Calculated properties

Ti adatom on a free-standing 1T-PtSe₂ monolayer with a nearest-neighbour Se divacancy across the layer, one vacancy in the top and one in the bottom face by rev-vdW-DF2 on r2SCAN+rVV10 geometries (remark: the same calculation in r2SCAN+rVV10 missed its lab check; may not be converged) -> saddle-point energy for passing through, measured from the free-atom limit -6.23 eV
amorphous SiO₂ film surface with an areal OH density of 4.1/nm², reaction Ru(cymene)(chd) → Ru(cymene)* + chd (with further changes of bonds; Ru(cymene)(chd) = (1,3-cyclohexadiene)(p-cymene)ruthenium), A = 1.45 nm² per cell by optB88-vdW//r2SCAN+rVV10 (remark: not checked against measurements; one patch of a glass that a learned potential made; the slab has a lower form) -> reaction energy from the separated reactants to the separated products, with the surface annealed 0.47 eV
amorphous HfO2 with 6.7 OH per nm², reaction [C4H9O3P]H* + Hf(OtBu)4 → [C4H9O3P]Hf(OtBu)3* + tBuOH (Hf(OtBu)4 = tetrakis(tert-butoxo)hafnium) at a full inhibitor layer of butylphosphonic acid (bound by BuPO3H2 + OH* → PC4H10O3* + H2O; 3.3 per nm²), less one molecule per cell,, 1.19 nm² cell, gas at 10 Pa by transition-state theory on ωB97M-V//r2SCAN+rVV10 (remark: not checked against measurements; one patch of a glass that a learned potential made; with estimated vibrations) -> log10 γ (γ = reaction probability per collision) at 250 °C -4.1
the reaction SiH* → H* + Si* on Ni-terminated δ-Ni2Si(100) (axes b < a < c) by rev-vdW-DF2 -> dTS(Si-H), breaking bond 1.91 angstrom, rigid-slab imaginary frequency at the first-order saddle point, given as a positive number 366 1/cm, net charge on the adsorbate at the saddle point (Bader partitioning) 0.32 e, ZPE correction to the forward barrier -0.07 eV
bare Ru(0001), O atom (bonded to H and C, and to Ru of the surface) of intact adsorbed iPrOH, coverage 0.99 per nm² by r2SCAN ΔSCF on r2SCAN+rVV10 geometries -> EB(O 1s) (EF = 0, calibrated to one experimental line) 532.79 eV
Co atom dissolved interstitially in amorphous HfO₂, charge state +3, EF at midgap, averaged over the lowest-energy site of each cell by HSE06 on r2SCAN geometries (remark: not checked against measurements; a learned potential made the glass) -> formation energy with μ_Co set to the energy of an isolated Co atom -2.12 eV
gaseous Ni(CH3N(CH3)CH2C(CH3)O)(dmap), dmap: 1-dimethylamino-2-propoxide by PW6B95-D3(BJ)//ωB97X-D3(BJ) -> energy of the quartet relative to the doublet 45.8 kJ/mol
Hacac adsorbed on Rh(211), Hacac: acetylacetone (enol) by detailed balance with unit sticking on optB88-vdW//rev-vdW-DF2 (remark: the same calculation in rev-vdW-DF2 missed its lab check on binding energies) -> desorption rate constant at 200 °C, log10(k/s⁻¹) -2.6, desorption rate constant at 300 °C, log10(k/s⁻¹) 1.1, desorption rate constant at 400 °C, log10(k/s⁻¹) 3.6